Relaxed structures from a DFT study of the aqueous oxidation of the Ge-Ge bond of GeH2(GeH3)-GeH3 (a cluster model of germanium) by H2O2; 2 further explicit waters, one-step oxidation

They can include metastable forms and fragments. Learned potentials proposed many of the starting structures.

The reactants' complex (3 Ge, 14 H and 4 O atoms, singlet), relaxed in B3LYP-D4 in a continuum of water:
21
pbc="F F F"
Ge 1.09 -2.093 -1.31
Ge -1.079 -0.991 -1.148
Ge -0.954 1.36 -1.789
O -1.241 1.243 2.145
O -0.38 2.371 1.905
O 0.544 -0.976 2.374
O 1.791 1.068 1.001
H 2.232 -1.11 -0.987
H 1.315 -2.629 -2.741
H 1.188 -3.282 -0.33
H -1.625 -1.112 0.29
H -2.086 -1.717 -2.071
H 0.487 1.893 -1.65
H -1.873 2.221 -0.894
H -1.392 1.55 -3.256
H -1.743 1.164 1.312
H 0.445 1.941 1.534
H -0.193 -0.33 2.355
H 0.241 -1.707 1.812
H 1.714 0.924 0.045
H 1.518 0.211 1.405

The products' complex (3 Ge, 14 H and 4 O atoms, singlet), relaxed in B3LYP-D4 in a continuum of water:
21
pbc="F F F"
Ge -2.224 -0.388 1.179
Ge -1.133 1.579 0.254
Ge 1.697 2.095 -1.246
O 0.459 1.002 -0.463
O -0.008 -1.26 -2.063
O 0.379 -3.055 0.114
O 1.668 -0.858 1.138
H -1.319 -1.058 2.228
H -2.546 -1.394 0.061
H -3.538 0.054 1.854
H -1.902 2.242 -0.908
H -0.757 2.646 1.305
H 2.141 3.115 -0.184
H 1.011 2.776 -2.442
H 2.823 1.144 -1.666
H 1.242 -0.152 0.589
H 0.145 -0.439 -1.546
H 0.082 -1.968 -1.39
H -0.478 -3.126 0.561
H 0.839 -2.31 0.575
H 1.419 -0.646 2.05
